Calculated properties

formula & case & functional & result \\
\hline
gaseous Hf(OEt)4 & name: tetraethoxohafnium & ωB97X-D3(BJ) & length of the shortest bond between central Hf and ligand O 1.929 Å; max. central atom-ligand distance d(Hf-O) 1.940 Å; minimum O-Hf-O angle 108 deg; ∠(O–Hf–O)_max 110 deg \\
gaseous Hf(OMe)4(AsH3)⁺ & doublet, rearranged, cation of: (arsine)tetramethoxohafnium & ωB97X-D3(BJ) & smallest Hf–O separation 1.902 Å; Hf–As interatomic distance 2.976 Å \\
gaseous Hf(OMe)3(OtBu) & - & PBE0-D3(BJ) & shortest centre–ligand Hf–O bond length 1.913 Å; upper end of the range of central Hf to ligand O distances 1.916 Å; intrinsic atomic orbital charge on the central Hf 1.56 e; QTAIM charge on the central Hf 2.69 e \\
gaseous Hf(OMe)4(CO) & - & PBE0-D3(BJ) & shortest centre–ligand Hf–O bond length 1.911 Å; upper end of the range of central Hf to ligand O distances 1.924 Å; central-atom-to-ligand Hf-C distance 2.897 Å; intrinsic atomic orbital charge on the central Hf 1.52 e; QTAIM charge on the central Hf 2.70 e \\